First-principles data

We ran DFT-r2SCAN on francium thallium fluoride (FrTl₄F₅) (C2/m) and found that its formation enthalpy is -2.01 eV per atom.